Calculated properties

formula, space group, case, method, remark, result
Ti4C2SnPb, P2/m, -, HSE12s, -, aggregate compressional wave velocity V_P 5.582 km s⁻¹; transverse acoustic velocity v_T in polycrystalline form 3.020 km s⁻¹; Θ_D (elastic) 405.9 K
K4CdBi2, R-3m, "neutral Cd vacancy, 28-atom cell", DFT (r2SCAN), -, total spin moment m_s of the cell 0.000 μB; largest atomic spin magnetic moment 0.000 μB
InCu4Pd7, P-1, -, DFT (r2SCAN), "doubtful: the average over energy may be far from the value at the Fermi level itself, and can even change the other way", mean density of states in a window of roughly ±0.4 eV centred on E_F 0.521 states/eV per atom
InHgTlBr6, P312, -, DFT (r2SCAN), -, B_0 17 GPa
(100) BiSnCu2Au2 surface, I4mm, slab thickness = 4.2 Å, DFT (PBEsol), -, γ_surf 0.83 J/m²
ordered Ga0.25Al0.75As0.625Sb0.375, Cm, "neutral As vacancy (V_As) (site 3 of 5), simulation box of 32 atoms", HSEsol, -, calculated ε(lowest unoccupied) − ε(highest occupied) 0.000 eV
(110) full-Heusler Mn2TiGe surface, Fm-3m, slab thickness = 8.2 Å, DFT (r2SCAN), doubtful, mean density of states in a window of roughly ±0.2 eV centred on E_F 0.650 states/eV per atom; spin polarization P close to the Fermi level -12.40 %; largest atomic spin magnetic moment 2.958 μB
Li3VOF5, P1, "Cr substituting for V, 1 in 4", DD-RSH-CAM, doubtful, calculated largest gap near E_F 7.901 eV